| Compound | Space group | Theory | Theoretical E_gap [eV] | experiment |
|---|---|---|---|---|
| Na2CrNpO6 | P21/c | hybrid DFT (HSE06) | 1.77 | - |
| O8P2SnSr | C2/c, #15 | hybrid DFT (HSE06) | 5.83 | O8P2SnSr (phase not stated): optical gap 3.76 eV (UV absorption edge, UV-Vis absorption) |